{"formula": "Zr₇P₄ (zirconium phosphide)", "sg": "P1̄", "case": "arsenic replacing phosphorus (site 4 of 4), substitution level 1/16", "xc": "DFT-PBEsol", "density of states N(E) averaged over approximately E_F ± 0.4 eV [states/eV per atom]": 0.693}
{"formula": "MnNiZn₆ intermetallic", "sg": "P4/mmm", "xc": "DFT-PBEsol", "unit-cell parameter a [angstrom]": 5.245, "length of lattice vector c [angstrom]": 3.703, "density [g cm⁻³]": 8.246, "average nearest-neighbor distance [angstrom]": 2.601, "mean interatomic distance between zinc and its 12 nearest neighbouring atoms [angstrom]": 2.621}
{"formula": "RhCo2Al4", "sg": "R-3m", "case": "(11-20) surface, 10.2 Å film", "xc": "hybrid DFT (HSE06)", "work function φ [eV]": 4.7}
{"formula": "La₆GaSn₂ intermetallic", "case": "(101̄0)-oriented film, slab thickness of about 7 Å, surface indexed in the ordered cell", "xc": "HSEsol", "density of states N(E) averaged over approximately E_F ± 0.2 eV [states/eV per atom]": 0.973}
{"formula": "HfO₂ (hafnium oxide)", "sg": "C2/m", "case": "(001) surface plane, film 8.1 angstroms in thickness", "xc": "TM", "electron affinity χ [eV]": 3.8, "experimental value": "HfO2 (phase not stated): electron affinity = 2.7 eV"}
{"formula": "Pd4Au3Sn", "sg": "I4/mmm", "case": "(100) surface, 10.4 Å film", "xc": "rev-vdW-DF2", "remark": "doubtful: it includes the strain energy of another functional's geometry", "specific surface energy [J/m2]": 1.4}
{"formula": "RhNiCu₂ intermetallic", "sg": "C2/m", "case": "(010) surface plane, film 5.1 angstroms in thickness", "xc": "DFT-PBEsol", "work function φ [eV]": 4.7}
{"formula": "RhCoNi₄Al₆ intermetallic", "sg": "Pmm2", "case": "gold replacing nickel (site 4 of 4), substitution level 1/8", "xc": "DFT-PBEsol", "substitution energy E_sub [eV]": 1.0}
{"formula": "MoPtNi₂ intermetallic", "sg": "I4/mmm", "case": "(100) surface plane, film 5.6 angstroms in thickness", "xc": "mBEEF", "theoretical bandgap [eV]": 0.0}
{"formula": "TaZrS₂Te₂", "sg": "P3m1", "case": "vanadium replacing tantalum, substitution level 1/4", "xc": "optB88-vdW", "density of states N(E) averaged over approximately E_F ± 0.4 eV [states/eV per atom]": 0.433, "spin polarization near the Fermi level [%]": 12.36, "total spin moment per cell [Bohr magnetons]": 2.9, "maximum local spin moment [Bohr magnetons]": 2.205}
{"formula": "Sr₄PbO₆ (strontium lead oxide)", "sg": "R3̄c", "xc": "DFT-PBEsol", "electron effective mass [m_e]": 0.37}
{"formula": "La₂Pd₅PtSi (lanthanum palladium platinum silicide)", "sg": "Cm", "xc": "DFT (r2SCAN)", "mean interatomic distance between lanthanum and its 15 nearest neighbouring atoms [angstrom]": 3.229}
{"formula": "Mo₃N₂ (molybdenum nitride)", "sg": "R3̄c", "case": "(101̄1) surface plane, film 4.2 angstroms in thickness", "xc": "DFT-PBEsol", "work function φ [eV]": 3.9}
{"formula": "Cu₃FeSe₄ (copper iron selenide)", "sg": "P4̄3m", "case": "gallium replacing iron, substitution level 1/4", "xc": "DFT (r2SCAN)", "density of states N(E) averaged over approximately E_F ± 0.4 eV [states/eV per atom]": 0.537, "spin polarization near the Fermi level [%]": 38.92, "total spin moment per cell [Bohr magnetons]": 7.129, "maximum local spin moment [Bohr magnetons]": 3.095}
{"formula": "LaRh₂NiGa₄ intermetallic", "sg": "R3̄m", "xc": "r2SCAN+rVV10", "remark": "doubtful: it includes the strain energy of another functional's geometry", "enthalpy of formation [eV/atom]": -0.7}
{"formula": "ZrTi₂Pt₃Si₃ (zirconium titanium platinum silicide)", "sg": "P3m1", "case": "gallium replacing silicon (site 1 of 3), substitution level 1/12", "xc": "DFT-PBEsol", "substitution energy E_sub [eV]": 0.9}
{"formula": "MgGe₂I₆", "sg": "C2/m", "xc": "r2SCAN+rVV10", "mean interlayer spacing ⟨d⟩ [angstrom]": 6.921}
{"formula": "Ti6Ir5", "sg": "Cmmm", "case": "(010) surface, 19.0 Å film", "xc": "DFT (r2SCAN)", "specific surface energy [J/m2]": 2.0}
{"formula": "Tl₂MgSiTe₄", "sg": "I4̄2m", "xc": "hybrid DFT (HSE06)", "enthalpy of formation [eV/atom]": -0.5}
{"formula": "Fe₂B (diiron boride)", "sg": "I4/mcm", "case": "platinum replacing iron, substitution level 1/16", "xc": "OFR2", "remark": "doubtful: it includes the strain energy of another functional's geometry", "substitution energy E_sub [eV]": 0.6}
{"formula": "Sc2Au4ZnGa", "sg": "R-3m", "xc": "r2SCAN+SOC", "remark": "doubtful: it includes the strain energy of another functional's geometry", "enthalpy of formation [eV/atom]": -0.7}
{"formula": "Mg4Ge2SnSiN8", "sg": "C2", "xc": "N12-SX", "remark": "doubtful: it includes the strain energy of another functional's geometry", "energy relative to the composition-weighted average of Mg₂GeSiN₄ and Mg₂GeSnN₄ in their I4̄ forms [meV per atom]": 27.25}
{"formula": "Rh₃Ga intermetallic", "sg": "Pmmn", "xc": "SOGGA", "density of states N(E) averaged over approximately E_F ± 0.2 eV [states/eV per atom]": 0.938}
{"formula": "Zn3Al2Se6", "sg": "R3", "case": "Bi substituting for Se (site 1 of 4), 1 in 24", "xc": "r2SCAN+rVV10", "total spin moment per cell [Bohr magnetons]": 1, "maximum local spin moment [Bohr magnetons]": 0.218}